First-principles data

bare W(110) slab, bis(ethylbenzene)molybdenum adsorbed on a full inhibitor layer of pyridine (bound by pyridine → C5H4N* + ½ H2; 4.7 per nm²), less one molecule per cell,, 1.48 nm² cell | rev-vdW-DF2//r2SCAN+rVV10 (remark: not checked against measurements; a structure isn't fully relaxed) | molecular ΔE_ads (negative for binding): -1.15 eV
amorphous Al2O3 with 7.2 OH per nm², SiH3Cl adsorbed, 1.11 nm² cell | ωB97M-V//r2SCAN+rVV10 (remark: not checked against measurements; includes a surface proton's move; one patch of a glass that a learned potential made; the slab has a lower form) | molecular ΔE_ads (negative for binding): -1.10 eV
Si(100)-(2×1), with one Cl on each dimer atom, Si2H6 adsorbed, 1.18 nm² cell | HSE06-D3(BJ)//r2SCAN+rVV10 (remark: not checked against measurements; a lower, reacted state exists) | molecular ΔE_ads (negative for binding): -0.30 eV
amorphous SiO₂ at 4.1 OH per nm² with surface O-MoO₂Br* formed via O-H* + MoO₂Br₂ → O-MoO₂Br* + HBr, H2 adsorbed, 1.45 nm² cell | HSE06-D3(BJ)//r2SCAN+rVV10 (remark: not checked against measurements; one patch of a glass that a learned potential made; the slab has a lower form) | molecular ΔE_ads (negative for binding): -0.17 eV